Simulation summary

DFT-r2SCAN run on amorphous In-Zn oxide (In:Zn = 5:1), Zn atom (bonded to 4 O; 3.63 Å from the defect) at interstitial H (charge -1; as H on metal; nearest metals In at 1.8 Å, In at 1.9 Å, In at 3.0 Å, In at 3.5 Å and Zn at 3.6 Å) (remark: not checked against measurements; a learned potential made the glass; usually not the lowest form at this charge; without the cell's charged background, about 0.2 eV higher per unit of positive charge; with the core hole its sign may differ) finished: initial-state Zn 1s core-level binding energy shift relative to the Zn average in the defect-free film = -0.43 eV, change in the atom's initial-state Zn 1s binding energy on introducing the defect = -0.10 eV
r²SCAN on HSE06 geometries run on β-Ga₂O₃ (C2/m), complex formed by C incorporated on the O sublattice and Fe incorporated on the Ga sublattice, charge +3, spin 2, on the Ga site with 6 O at a mean 2.00 Å and the O site with 3 Ga at a mean 1.87 Å, about Cs symmetry, nucleus: Fe with 3 O at 1.97 to 2.15 Å and 1 C at 2.49 Å, part of the defect and with the most spin (remark: transition-metal guests' couplings missed their lab check; the orbital term is left out, and may be large) finished: isotropic hyperfine constant a of iron-57 = -4.58 MHz, anisotropic ⁵⁷Fe hyperfine coupling constant b (A∥ = a + 2b) = 5.58 MHz